Calculated properties

When Sb at the Co position (Sb_Co) in orthorhombic Mg2CoZnO4 (space group Pmm2) (1/4 substitution) is calculated with DFT (PBEsol), the ΔE_sub is 1.16 eV.
When Zn at the Ni position (Zn_Ni) in tetragonal LaNiSi (space group I41md) ((001) biaxial strain ε∥ = -1.5% (ordered-cell indexing), 1 of 10 sublattice sites) is calculated with DFT (PBEsol), the ΔE_sub is 0.38 eV.
When Sc at the Hf position (Sc_Hf) in rocksalt hafnium(III) nitride (space group Fm-3m) (1/16 substitution) is calculated with MACE-MPA-0 (machine-learned potential), the ΔE_sub is -0.72 eV.
We ran DFT (PBE) on Ta at the Sn position (Ta_Sn) in tetragonal HfSnO4 (space group P-4m2) (1/4 substitution) and found that its ΔE_sub is -3.61 eV.